Computed values

InNbO4 (Cmmm) (+2% biaxial strain in the (001) plane) was studied in GGA-PBEsol, where its longest Nb bond length in the first coordination shell equals 2.010 Å and its εzz (z normal to the (001) plane) equals -1.121 %.
Within r2SCAN meta-GGA, NbMoO4 (C2/m) (+1.2% biaxial strain in the (010) plane) is found to have a longest Nb bond length in the first coordination shell of 2.086 Å and an εzz (z normal to the (010) plane) of -0.288 %.
Ta3NbO10 (Pm) (+0.5% uniaxial strain along [010]) was studied in GGA-PBE, where its longest Nb bond length in the first coordination shell equals 2.255 Å and its average strain perpendicular to the loading direction equals -0.044 %.
Ti2Nb2CN3 (Pmmm, no. 47) (+1% biaxial strain parallel to (100)) was studied in GGA-PBEsol, where its longest Nb bond length in the first coordination shell equals 2.202 Å and its εzz (z normal to the (100) plane) equals -0.617 %.